Simulation summary

Calculations on an O atom (bonded to 2 In and 2 Zn; 3.13 Å from the defect) at an O vacancy holding one H (charge +1; as H on metal; the missing O was bonded to 2 In and 2 Zn; nearest metals Zn at 1.9 Å, In at 2.0 Å, In at 2.4 Å, Zn at 2.5 Å and Zn at 3.8 Å) in InGaZnO4 in the amorphous phase with HSE06 on r2SCAN geometries (remark: such values missed their lab check; a learned potential made the glass) yield an electric quadrupole coupling constant C_Q of the O-17 nucleus of -3.35 MHz.